Q: What does HISS give for the (010) surface of Ir2NiCu2Al5 (Amm2) (6.3 Å film)?
A: The work function Φ is 4.86 eV.

Task: estimate the HSE12s result for a neutral Zr vacancy (V_Zr) in BTeZr₂ (P6₃/mmc) (32-atom cell).
Answer: average DOS within approximately ±0.4 eV of the Fermi level 0.394 states/eV per atom

Task: estimate the HSE12s result for a neutral Ta vacancy (V_Ta) in PdTa₂Te₆ (C2/m) (27-atom cell).
Answer: average DOS within approximately ±0.4 eV of the Fermi level 0.311 states/eV per atom

Task: estimate the r2SCAN meta-GGA result for an Ir-for-Fe substitution (Ir_Fe) (site 1 of 2) in hexagonal BaFeO₃ (1 in 6) (remark: doubtful).
Answer: doped-site bond distance d_avg, averaged over the 6 nearest neighbours 1.963 angstrom

Task: estimate the HISS result for Ag₅PdSn₂ (P3m1).
Answer: average DOS within approximately ±0.4 eV of the Fermi level 0.274 states/eV per atom

Task: estimate the rev-vdW-DF2 result for a neutral Pd interstitial in BaPdSn3 (I4mm) (25-atom cell, from the pure elements) (remark: doubtful: it includes the strain energy of another functional's geometry).
Answer: formation energy 0.43 eV

Q: What does HSE06 hybrid DFT give for In₃Se (R3̄m) (remark: doubtful: it includes the strain energy of another functional's geometry)?
A: The formation energy from the elements is -0.22 eV atom⁻¹.

Q: What does SevenNet-0+D3(BJ) (machine-learned potential) give for Ca₂CuF₈ (C2/m)?
A: The lowest Γ-point phonon frequency excluding acoustic modes (imaginary reported as negative) is -34.18 1/cm.